Simulation summary

Hf substituting for Ta in TaNbSi3C5 (P3m1) (1 in 4) was studied in PBEsol, where its N(E) within ~0.4 eV of E_F equals 0.323 states/eV per atom. Within PBEsol, Pd_Fe in FeIr3 (P4/mmm) (on 1 of 8 sublattice sites) is found to have a N(E) within ~0.4 eV of E_F of 1.091 states/eV per atom, a spin polarization near E_F of 2.10 % and a largest on-site spin moment of 2.379 Bohr magnetons. Within OFR2, In6Ga (C2/m) is found to have a N(E) within ~0.4 eV of E_F of 0.389 states/eV per atom. Within r2SCAN+SOC, Na_Nb (site 1 of 3) in BaNb7O9 (P4/mmm) (on 1 of 14 sublattice sites) is found to have a N(E) within ~0.4 eV of E_F of 0.205 states/eV per atom. Bi_Ag in Ti2Ag (I4/mmm) (on 1 of 9 sublattice sites) was studied in rev-vdW-DF2, where its N(E) within ~0.4 eV of E_F equals 0.913 states/eV per atom. Within PBEsol, Bi_Po in La4PoTe3 (Pm-3m) (on 1 of 4 sublattice sites) is found to have a N(E) within ~0.4 eV of E_F of 0.689 states/eV per atom. Within PBEsol, Hf_Lu in LuPt2Si2 (P4/nmm) (on 1 of 8 sublattice sites) is found to have a N(E) within ~0.4 eV of E_F of 0.440 states/eV per atom. TaW6Al (P4/mmm) was studied in r2SCAN, where its N(E) within ~0.4 eV of E_F equals 0.661 states/eV per atom. Fe_Pd in PdIn (Pm-3m) (with 6.25% iron) was studied in HSE12, where its N(E) within ~0.4 eV of E_F equals 0.259 states/eV per atom, its spin polarization near E_F equals -0.34 % and its largest on-site spin moment equals 3.066 Bohr magnetons. Within PBEsol, neutral V_Au in Ti3Ru2Au (P4/mmm) (periodic cell with 24 atoms) is found to have a N(E) within ~0.4 eV of E_F of 0.757 states/eV per atom. ZrSc7Pt4Zn2 (Cm) (middle pair) was studied in r2SCAN+rVV10, where its N(E) within ~0.4 eV of E_F equals 0.641 states/eV per atom. Within PBEsol, neutral V_N (site 1 of 3) in Hf5ZrN5 (C2/m) (periodic cell with 33 atoms) is found to have a N(E) within ~0.4 eV of E_F of 0.375 states/eV per atom.